Calculated properties

At the r2SCAN level, the (001) surface of La2WN4 in Fddd (9.8 Å film) shows a valence band maximum below the vacuum level of 5.06 eV.
At the HSE06 level, Pd2Cu(110) surface in I4/mmm, #139 (thickness t = 9.6 Å) shows a near-Fermi-level density of states (DOS, window half-width ≈ 0.2 eV) of 0.488 states/eV per atom.
According to PBEsol, a B_{i}^0 center in NiCu2 in P-3m1, #164 (copper-rich, 27 atoms/cell) has a formation energy of 0.61 eV.
At the vdW-DF2 level, a Cu_{i}^0 center in KCuS in P63/mmc, #194 (relative to the pure elements, supercell of 24 atoms) (remark: doubtful: it includes the strain energy of another functional's geometry) shows a formation energy of 2.90 eV.